PBEsol+U run on AgCr2BiCl8 (space group I422) (remark: not the ground state) finished: effective mass of electrons = 1.60 m_e
mTASK run on K2Li2SnTe4 (space group Fmm2) finished: effective mass of electrons = 0.62 m_e
rMS-RPBEl run on Mg2Zn3S4Se (space group Imm2) finished: effective mass of electrons = 0.21 m_e
LDA run on MgCN2 (space group R-3m), at 8 GPa finished: effective mass of electrons = 0.90 m_e
r2SCAN run on Na3TaSe3S (space group Cm) finished: effective mass of electrons = 1.10 m_e
r²SCAN+SOC run on CsIrS2 (space group P-3m1) finished: effective mass of electrons = 0.62 m_e
r2SCAN run on CsRbLi3I5 (space group Cm) finished: effective mass of electrons = 0.33 m_e
MGGAC run on AgInZrSe3 (space group P21/m) (remark: doubtful) finished: effective mass of electrons = 1.54 m_e
r2SCAN run on Sr2Si3GeO10 (space group P-1) finished: effective mass of electrons = 0.50 m_e
r2SCAN run on Ti2Ge5C7 (space group R3m) finished: effective mass of electrons = 0.56 m_e
LDA run on Ga2AlNP2 (space group I-4m2) finished: effective mass of electrons = 0.16 m_e
r2SCAN run on Rb2HfBr6 (space group I4/m) (remark: doubtful) finished: effective mass of electrons = 1.59 m_e